DFT results

ordered Si$_{2.5}$Ge$_{0.5}$C$_{2}$ (space group P3m1, No. 156); PET-OMAD-S (machine-learned potential) (remark: without LO-TO splitting); highest zone-center phonon: 872 cm⁻¹
In2GaAlAs4 (space group Pmm2), -2.4% biaxial strain in the (100) plane; PBE+D4; theoretical smallest direct gap: 0.290 eV
ZrReS3Te (space group P3m1), +2.4% biaxial strain in the (0001) plane; optB88-vdW; density of states within about 0.2 eV of the Fermi level: 0.734 states/eV per atom
GeBiGaTe4, sheet, on the lattice of GeBiSbTe4; rev-vdW-DF2; density of states within about 0.2 eV of the Fermi level: 0.326 states/eV per atom
Cs-I, -2.4% [001] uniaxial strain; PET-OMAD-S (machine-learned potential); energy relative to the unstrained cell: -0.626 meV/atom; uniaxial stress, positive in tension: 0.066 GPa
ordered Mg$_{0.5}$Zn$_{0.5}$S$_{0.75}$Se$_{0.25}$ (space group P3m1, No. 156); DFT (PBEsol); elastic constant C33: 111.0 GPa; elastic constant C44: 17.61 GPa; Poisson's ratio (Hill average): 0.342; longitudinal speed of sound in a polycrystal: 5.265 km/s; transverse speed of sound in a polycrystal: 2.581 km/s; elastic Debye temperature: 309.5 K
HfCl$_{4}$ (space group P2/c, No. 13), -3% [001] uniaxial strain; PBE+D3(BJ) (remark: doubtful); electron effective mass: 2.60 electron masses
olivine LiMnPO$_{4}$; DFT (PBE) (remark: not the ground state); largest spin moment on one atom: 4.580 μB; vs observed: ordered moment = 5.2 μB (olivine, for Mn, neutron diffraction)